DFT results

GGA-PBEsol predicts that Sr2FeCuO4 (C2/m) (at 4.5 GPa) (remark: doubtful: the gap is so narrow that the bands may be crossed or inverted) has a calculated band gap of 0.04 eV.
PBE0-1/3 gives In2Al5P6As (R3m) a calculated smallest direct gap of 3.976 eV and a median energy of the optical transitions of 6.631 eV.